A surface Hf atom (bonded to 6 O, and to Cl of the adsorbate; 1.3 Å below the adsorbate-free surface's top heavy atom) beside the adsorbed product of the step MoO2Cl2 → MoO2Cl* + Cl* on bare monoclinic HfO2(-111) (coverage 0.76 per nm²) was studied in r²SCAN ΔSCF on r²SCAN+rVV10 geometries (remark: its lab check passed, but had no case like this; its calibration, in a metal, may not carry over; the product may have lower forms; less sure for a transition metal in a compound), where its BE(Hf 4f7/2) relative to E_vac of the surface prior to adsorption (single-line experimental calibration) equals 21.67 eV.